4H-SiC, (Si_C–O_i) defect complex, 4H polytype, charge -1, spin 1/2, on the hexagonal site of C, about Cs symmetry, nucleus: Si with 3 C at 1.86 to 1.89 Å and 1 Si at 2.22 Å, 2.22 Å from the atom with the most spin; DD-PBE0 on HSE06 geometries (remark: this charge is never the stable one; the isotropic part lacks core polarization); ²⁹Si isotropic hf coupling (A_xx + A_yy + A_zz)/3 -172 MHz; axial component b of the ²⁹Si hyperfine tensor (A∥ = a + 2b) -28.2 MHz